Simulation summary

Ti solute atom at an B lattice site, coherent TB on (111), in cubic BAs (F-43m) (a rotation twin, charge +1, relative to its site in the bulk on the polar fault's lower-energy side) was studied in PBEsol on rescaled r2SCAN geometries (VASP) (remark: not checked against measurements; uncertain by about 0.005 eV from the potential step across the fault), where its site energy (1.1 Å from the fault's middle towards the anion face, in hexagonal stacking) equals 0.125 eV and its site energy (1.7 Å from the fault's middle towards the cation face, in cubic stacking) equals -0.238 eV.
Within HSE06 on r2SCAN geometries (VASP), Ga_C at the (111) intrinsic stacking fault in cubic C (Fd-3m) (charge 0, with its carrier, as in a heavily doped crystal, relative to its site in the bulk) (remark: not checked against measurements; the cell has little or no gap) is found to have a site energy (0.3 Å from the fault's middle, in hexagonal stacking) of -0.664 eV and a site energy (1.8 Å from the fault's middle, in hexagonal stacking) of -0.313 eV.
Te_N at the (111) intrinsic stacking fault in cubic AlN (F-43m) (charge +1, relative to its site in the bulk on the polar fault's lower-energy side) was studied in PBEsol on rescaled r2SCAN geometries (VASP) (remark: not checked against measurements; uncertain by about 0.02 eV from the potential step across the fault), where its site energy (0.3 Å from the fault's middle towards the anion face, in hexagonal stacking) equals 0.578 eV, its site energy (2.2 Å from the fault's middle towards the cation face, in hexagonal stacking) equals 0.078 eV and its site energy (4.7 Å from the fault's middle towards the cation face, in cubic stacking) equals -0.227 eV.